The reaction O-H* + MoCl5 → O-MoCl4* + HCl on hydroxylated α-cristobalite SiO2(101) (4.9 single silanols/nm²) (surface cell area 1.63 nm², p = 10 Pa) was studied in transition-state theory on r²SCAN+rVV10 (remark: this method missed its lab check on sticking probabilities; a lower path may exist; a proton moves first, over the path's highest saddle), where its log10 of the reactive sticking coefficient at 250 °C equals -1.9. The reaction RuO4 → RuO3* + O* at a full inhibitor layer of butanethiol (bound by BuSH → C4H9S* + ½ H2; 6.1 per nm²) on bare Cu(111) (1.48 nm² cell, gas at 10 Pa) was studied in transition-state theory on rev-vdW-DF2//r²SCAN+rVV10 (remark: not checked against measurements; from a constrained structure, not a true saddle; the inhibitors move aside, over an unknown barrier; the top may be a constrained point on the way into the layer; the top of the way in, as none of the reaction's own was located; with estimated vibrations), where its log10 of the reactive sticking coefficient at 250 °C equals -11.5. Within transition-state theory on r²SCAN+rVV10, the reaction Mo(cht)(CO)3 → C10H7MoO3* + H* (by C-H scission, on the surface's metal atoms; Mo(cht)(CO)3 = tricarbonyl(cycloheptatriene)molybdenum) at a full inhibitor layer of pyridine (bound by pyridine → C5H4N* + ½ H2; 4.5 per nm²) on pristine TiN(100) (surface cell area 1.78 nm², p = 10 Pa) (remark: not checked against measurements; a higher saddle may lie on the way; with estimated vibrations) is found to have a log10 of the reactive sticking coefficient at 250 °C of -31.0. Within transition-state theory on HSE06-D3(BJ)//r²SCAN+rVV10, the reaction O-H* + GaCl3 → O-GaCl2* + HCl on amorphous HfO2 surface bearing 6.7 OH groups per nm² (surface cell area 1.19 nm², p = 10 Pa) (remark: r2SCAN+rVV10 missed its lab check on sticking probabilities; a lower path may exist; an upper limit; one patch of a glass that a learned potential made; the products lie above the transition state; the saddle covers only an earlier part of the step; with estimated vibrations) is found to have a log10 of the reactive sticking coefficient at 250 °C of 0.0. The reaction Ru(cymene)* + H2 → Ru(H2)* + cymene on amorphous MoO3 with 4.1 OH per nm² (a model of molybdenum's native oxide), carrying the product of Ru(cymene)(chd) → Ru(cymene)* + chd (surface cell area 1.46 nm², p = 10 Pa) was studied in transition-state theory on HSE06-D3(BJ)//r²SCAN+rVV10 (remark: not checked against measurements; a lower path may exist; from a constrained structure, not a true saddle; one patch of a glass that a learned potential made; the precursor's own reaction is doubtful; with estimated vibrations), where its log10 of the reactive sticking coefficient at 250 °C equals -8.4. The reaction N-H* + Ru(EtCp)(NC4H4) → N-Ru(EtCp)* + pyrrole (Ru(EtCp)(NC4H4) = (ethylcyclopentadienyl)(pyrrolyl)ruthenium) on a-Si3N4 slab terminated by NH2 (4.3 nm⁻²) and NH (4.3 nm⁻²) (surface cell area 1.16 nm², p = 10 Pa) was studied in transition-state theory on r²SCAN+rVV10 (remark: this method missed its lab check on sticking probabilities; its edge-sharing tetrahedra may be unusually reactive; one patch of a glass that a learned potential made; the slab has a lower form), where its log10 of the reactive sticking coefficient at 250 °C equals -8.9. Within transition-state theory on optB88-vdW//r²SCAN+rVV10, the reaction [C6H15O3Si]* + Ru(PhEt)(Et-chd) → [C6H15O3Si]Ru(PhEt)* + Et-chd (Ru(PhEt)(Et-chd) = (1-ethyl-1,4-cyclohexadiene)(ethylbenzene)ruthenium) at a full inhibitor layer of trimethoxy(propyl)silane (bound by Si(nPr)(OMe)3 → SiC6H15O3* + ½ H2; 1.9 per nm²) on bare (0001) face of ruthenium (surface cell area 1.57 nm², p = 10 Pa) (remark: not checked against measurements; from a constrained structure, not a true saddle; the products lie above the transition state; with estimated vibrations) is found to have a log10 of the reactive sticking coefficient at 250 °C of -18.8. Within transition-state theory on optB88-vdW//r²SCAN+rVV10, the reaction Mo(C6H6)2 → C12H11Mo* + H* (by C-H scission) at a full inhibitor layer of aniline (bound by aniline → C6H6N* + ½ H2; 2.7 per nm²) on bare (110) face of tungsten (surface cell area 1.48 nm², p = 10 Pa) (remark: not checked against measurements; a structure isn't fully relaxed; the inhibitors move aside, over an unknown barrier; with estimated vibrations) is found to have a log10 of the reactive sticking coefficient at 250 °C of -8.1. Within transition-state theory on HSE06-D3(BJ)//r²SCAN+rVV10, the reaction [C6H5FN]* + MoCl5 → Cl* + [C6H5FN]MoCl4 at a full inhibitor layer of FC6H4NH2 (bound by FC6H4NH2 + OH* → C6H5NF* + H2O; 3.6 per nm²) on amorphous Al2O3 surface bearing 7.2 OH groups per nm² (surface cell area 1.11 nm², p = 10 Pa) (remark: not checked against measurements; from a constrained structure, not a true saddle; one patch of a glass that a learned potential made; the constraint may raise the top; the slab has a lower form; with estimated vibrations) is found to have a log10 of the reactive sticking coefficient at 400 °C of -10.9. Within transition-state theory on rev-vdW-DF2//r²SCAN+rVV10, the reaction Mo(CO)6 → MoC4O4* + CO* + CO* on clean WC(0001) (W-terminated) (surface cell area 0.88 nm², p = 10 Pa) (remark: this method missed its lab check on sticking probabilities; a higher saddle may lie on the way; an upper limit; no saddle was found) is found to have a log10 of the reactive sticking coefficient at 250 °C of 0.0. The reaction MoF6 → MoF6* (between the inhibitors) at a full inhibitor layer of trimethoxy(propyl)silane (bound by Si(nPr)(OMe)3 → SiC5H13O2* + CH2O* + ½ H2; 2.0 per nm²) on bare (110) face of molybdenum (surface cell area 1.54 nm², p = 10 Pa) was studied in transition-state theory on optB88-vdW//r²SCAN+rVV10 (remark: not checked against measurements; from a constrained structure, not a true saddle; the top may be a constrained point on the way into the layer; with estimated vibrations), where its log10 of the reactive sticking coefficient at 400 °C equals 0.0. The reaction Mo(C6H6)2 → Mo(C6H6)* + C6H6 on amorphous TiO2 with 4.1 OH per nm² (1.46 nm² cell, gas at 10 Pa) was studied in transition-state theory on r²SCAN+rVV10 (remark: this method missed its lab check on sticking probabilities; a lower path may exist; a spin crossing wasn't calculated; a structure isn't fully relaxed; one patch of a glass that a learned potential made; the saddle covers only part of the step; the saddle may be that of another motion), where its log10 of the reactive sticking coefficient at 250 °C equals -2.4. Within transition-state theory on HSE06-D3(BJ)//r²SCAN+rVV10, the reaction [C6H6N]* + Hf(NMe2)4 → NMe2* + [C6H6N]Hf(NMe2)3 (Hf(NMe2)4 = tetrakis(dimethylamido)hafnium) at a full inhibitor layer of aniline (bound by aniline + OH* → C6H6N* + H2O; 4.9 per nm²), less one molecule per cell, on hydroxylated wurtzite ZnO(0001) (5.6 bridging OH/nm²) (surface cell area 1.44 nm², p = 10 Pa) (remark: not checked against measurements; a higher saddle may lie on the way; a surface atom is drawn up, over an unknown barrier; no saddle was found; the polar slab has an unscreened field; the products lie above the transition state; with estimated vibrations) is found to have a log10 of the reactive sticking coefficient at 250 °C of -32.3. The reaction [C4H9S]* + MoCl5 → Cl* + [C4H9S]MoCl4 at a full inhibitor layer of butanethiol (bound by BuSH → C4H9S* + ½ H2; 5.4 per nm²) on bare (111) face of platinum (surface cell area 1.67 nm², p = 10 Pa) was studied in transition-state theory on rev-vdW-DF2//r²SCAN+rVV10 (remark: not checked against measurements; a lower path may exist; each molecule is taken to wait as the bound ion; from a constrained structure, not a true saddle; the top may be a constrained point on the way into the layer; with estimated vibrations), where its log10 of the reactive sticking coefficient at 400 °C equals -15.3. Within transition-state theory on optB88-vdW//r²SCAN+rVV10, the reaction [C4H9S]* + MoCl5 → Cl* + [C4H9S]MoCl4 at a full inhibitor layer of butanethiol (bound by BuSH + OH* → C4H9S* + H2O; 3.8 per nm²), less one molecule per cell, on disordered RuO2 layer on Ru(0001), with 3.8 OH per nm² (a model of ruthenium's native oxide) (surface cell area 1.57 nm², p = 10 Pa) (remark: not checked against measurements; from a constrained structure, not a true saddle; its electronic state is in doubt; one patch of a glass that a learned potential made; the reference layer relaxed to a lower form; with estimated vibrations) is found to have a log10 of the reactive sticking coefficient at 400 °C of -1.7.